DFT results

1. clean Si(001)-2×1 apart from a top layer of Ge, reaction SbH* → Sb* + H* (decomposition of an adsorbed fragment; the group's H moves to a surface Ge atom that is bonded to its site) bridging neighbouring atoms of two dimers in one row (Ge and Ge), 2.36 nm² supercell: r2SCAN+rVV10 (remark: a state with two lone dangling bonds may have a lower, spin-polarized form) length of the new H-Ge bond in the product 1.54 Å